PET-MAD-S 1.6 (machine-learned potential) run on Si2GeSb4 in P21/m finished: heat of formation = 0.4 eV/atom
SevenNet-0 (machine-learned potential) run on wurtzite CdS in P63mc (remark: doubtful: it includes the strain energy of another functional's geometry) finished: heat of formation = -0.6 eV/atom; vs experiment: formation enthalpy -35.7 kcal/mol (wurtzite, 298 K)
r²SCAN+rVV10 run on As2 Bi2 S3 Se1 Te2, 2D slab, same cell size and shape as Bi₂Sb₂SeTe₂S₃ (remark: doubtful) finished: IP = 5.9 eV
PBE+U run on orthorhombic Eu1 Fe6 Re6 in No. 71 finished: magnetic moment per atom = 0.4 μB/atom
r²SCAN run on willemite-II Si3N4 in I-43d, -1% biaxial strain in the (001) plane finished: ε_∞ (isotropic average) = 4.377; vs experiment: unstrained Si3N4 (amorphous): electronic permittivity 4.2
PBE+D3 run on monoclinic CuF₂, -4.5% axial strain in the [001] direction (remark: not the ground state) finished: magnetic moment per atom = 0.3 μB/atom
GGA-PBE run on rhombohedral Al1 Ga1 O3 in No. 148, -0.8% biaxial strain parallel to (0001) (remark: without LO-TO splitting) finished: highest-frequency Γ mode without LO–TO splitting = 696 cm^-1
PET-OMat-S (machine-learned potential) run on cubic Pt1 Si1 in No. 216 finished: bulk modulus B_0 = 126 GPa
MACE-MPA-0+D3(BJ) (machine-learned potential) run on rhombohedral ordered KCl₀.₅Br₀.₅ in No. 166, -3% biaxial strain parallel to (0001) finished: strain-induced change in total energy = 4.783 meV per atom, direction-averaged in-plane stress σ_ip (positive for tension) = -0.794 GPa
PET-MAD-S 1.6 (machine-learned potential) run on rutile SnO2 in P42/mnm, +2% biaxial strain in the (001) plane finished: strain-induced change in total energy = 9.076 meV per atom, direction-averaged in-plane stress σ_ip (positive for tension) = 5.804 GPa
GGA-PBE run on monoclinic ordered CdS₀.₅Se₀.₅ in No. 8, [100]–[010] shear strain: +3% finished: calculated E_g = 0.7 eV
PW91 run on monoclinic Ge1 Ir4 Pd4 Si7 in No. 6 (remark: doubtful: it includes the strain energy of another functional's geometry) finished: heat of formation = -0.6 eV/atom
SevenNet-0 (machine-learned potential) run on tetragonal Bi1 Ge1 S4 Sb1 in No. 119 finished: lowest zone-centre optic mode frequency (negative when imaginary) = -201.5 cm^-1
GW (G₀W₀@PBE) run on SnGeTi2O8 in P3 finished: calculated E_g = 6.0 eV
GGA-PBEsol run on KNaCr2Se4 in C2/m, spins alternating (001) planes finished: magnetic moment per atom = 0.0 μB/atom
GGA-PBE run on tetragonal Al1 As2 In2 Sb1 in No. 119, -2% biaxial strain parallel to (001) (remark: without LO-TO splitting) finished: highest-frequency Γ mode without LO–TO splitting = 327 cm^-1